DFT-HSE06 gives C(O) in La3BO3N2 in Pnma (site 4c at 0.4 0.25 0.42) a transition level above valence band (-1/-2) of 1.95 eV and a transition level below conduction band (-1/-2) of 0.20 eV.